{"formula": "a-InGaZnO4 at a low density of 5.24 g/cm³", "case": "Ga atom (neighbours O at 1.81, 1.84, 1.85 and 1.94 Å; nearest metal Zn at 2.93 Å), defect-free, quenched sample 7", "xc": "r²SCAN ΔSCF", "remark": "not checked against measurements; a learned potential made the glass", "Ga 2p core-level shift (CLS) from the mean Ga binding energy in the pristine film [eV]": 0.07}